First-principles data

## Sr6MgAl (I4/mmm, no. 139)
r²SCAN results
shortest Sr–Al distance: 3.52 Å
shortest Sr–Mg distance: 3.52 Å
smallest strontium–strontium separation d_min: 3.95 Å

## CsK2Cu2F7 (I4/mmm, no. 139)
r²SCAN results
shortest Cu–F distance: 1.91 Å
shortest K–F distance: 2.61 Å
shortest Cs–F distance: 2.96 Å

## CrV2S6 (P2/c, no. 13)
r2SCAN+rVV10 results
shortest V–S distance: 2.22 Å
shortest Cr–S distance: 2.36 Å

## Mg2CuAl3 (P6_3/mmc, no. 194)
r²SCAN results
shortest Cu–Al distance: 2.57 Å
shortest Mg–Al distance: 2.99 Å

## PaFeH5 (Immm, no. 71)
r²SCAN results
shortest Fe–H distance: 1.58 Å
shortest Pa–H distance: 2.22 Å

## YNiPb (Pnma, no. 62)
r²SCAN results
shortest Ni–Pb distance: 2.62 Å
shortest Y–Ni distance: 3.03 Å

## Rb3Pm2AcSe6 (C2/m)
r2SCAN+rVV10 results
shortest Pm–Se distance: 2.97 Å
shortest Ac–Se distance: 3.10 Å
shortest Rb–Se distance: 3.38 Å

## RbTlFe2Cl8 (C2/m, no. 12)
r2SCAN+U+rVV10 results
shortest Fe–Cl distance: 2.21 Å
shortest Tl–Cl distance: 3.20 Å
shortest Rb–Cl distance: 3.29 Å